DFT results

tetragonal MgAg₂GeS₄ (space group No. 82) by PBEsol+D3(BJ) => atomic volume 21.2 Å³/atom
tetragonal Zn₂SnSiAs₄ (space group No. 121), +1.6% biaxial strain in the (001) plane by HSE06 hybrid DFT => calculated minimum direct band gap 0.628 eV, strain energy 4.007 meV atom⁻¹, mean in-plane normal stress in the tension-positive convention 1.675 GPa
tetragonal Mg₂HfZr₃In₆ (space group No. 107), at 3 GPa by TM => density of electronic states g(E) within roughly 0.4 eV on either side of the Fermi level 0.535 states/eV per atom
tetragonal AlRh₂Ni (space group No. 123) by HISS (remark: doubtful: a missing or small moment may come from starting with too little spin, or none) => atomic volume 12.4 Å³/atom
AsPO4 (space group Cmcm) by r2SCAN+rVV10 => hole effective mass (harmonic mean over directions) 0.725 mₑ
trigonal SiGeS₂Se₂ (space group No. 164) by r2SCAN+rVV10 => C33 31.79 GPa, C44 8.51 GPa, Voigt-Reuss-Hill Poisson ratio ν_VRH 0.264
trigonal CaAg₂Se₂ (space group No. 164), on the lattice of SrAg2Se2 by r2SCAN meta-GGA (remark: doubtful) => static dielectric constant 21.2
orthorhombic W₂V₂CN₃ (space group No. 65) by optPBE-vdW => density of electronic states g(E) within roughly 0.2 eV on either side of the Fermi level 0.763 states/eV per atom